Simulation summary

optB86b-vdW on r2SCAN geometries predicts that Ni dissolved in cubic Mo₃Si (trimolybdenum silicide) in Pm-3n, No. 223 (chemical potentials bounded by the elemental phases or spontaneous vacancy formation, competing compounds not considered) (remark: the same calculation in r2SCAN missed its lab check; this route is in doubt) has an equilibrium activation energy of diffusion by Mo vacancies, from its most stable site (Mo-rich) of 5.09 eV and an equilibrium activation energy of diffusion by Mo vacancies, from its most stable site (Si-rich) of 3.31 eV. RPBE on r2SCAN geometries predicts that Zn dissolved in hexagonal MoC (molybdenum monocarbide) in P-6m2, No. 187 (chemical potentials bounded by the elemental phases or spontaneous vacancy formation, competing compounds not considered) (remark: the same calculation in r2SCAN missed its lab check; this route is in doubt) has an equilibrium activation energy of diffusion by Mo vacancies, from its most stable site (Mo-rich) of 7.74 eV and an equilibrium activation energy of diffusion by Mo vacancies, from its most stable site (C-rich) of 7.37 eV. PBEsol on r2SCAN geometries gives Co dissolved in tetragonal MoSi₂ (molybdenum disilicide) in I4/mmm, No. 139 (chemical potentials bounded by the elemental phases or spontaneous vacancy formation, competing compounds not considered) (remark: the same calculation in r2SCAN missed its lab check; may not be converged with the cell's size; this route is in doubt) an equilibrium activation energy of diffusion by Mo vacancies, from its most stable site (Mo-rich) of 10.03 eV, an equilibrium activation energy of diffusion by Si vacancies, from its most stable site (Mo-rich) of 2.24 eV, an equilibrium activation energy of diffusion by Mo vacancies, from its most stable site (Si-rich) of 7.84 eV and an equilibrium activation energy of diffusion by Si vacancies, from its most stable site (Si-rich) of 5.46 eV. PBEsol on r2SCAN geometries predicts that dissolved Au in MoP in P-6m2 (rich limits set by the pure elements or spontaneous vacancies, ignoring other compounds) (remark: the same calculation in r2SCAN missed its lab check; this route is in doubt) has an equilibrium activation energy of diffusion by Mo vacancies, from its most stable site (Mo-rich) of 7.72 eV and an equilibrium activation energy of diffusion by Mo vacancies, from its most stable site (P-rich) of 4.65 eV. RPBE on r2SCAN geometries predicts that Zr dissolved in orthorhombic Mo₂C (dimolybdenum carbide) in Pbcn, No. 60 (chemical potentials bounded by the elemental phases or spontaneous vacancy formation, competing compounds not considered) (remark: the same calculation in r2SCAN missed its lab check) has an equilibrium activation energy of diffusion by Mo vacancies, from its most stable site (Mo-rich) of 5.00 eV and an equilibrium activation energy of diffusion by Mo vacancies, from its most stable site (C-rich) of 4.73 eV. r²SCAN gives Nb dissolved in cubic Mo₃Al in Pm-3n, No. 223 (chemical potentials bounded by the elemental phases or spontaneous vacancy formation, competing compounds not considered) (remark: this method missed its lab check; this route is in doubt) an equilibrium activation energy of diffusion by Mo vacancies, from its most stable site (Mo-rich) of 6.85 eV and an equilibrium activation energy of diffusion by Mo vacancies, from its most stable site (Al-rich) of 6.50 eV.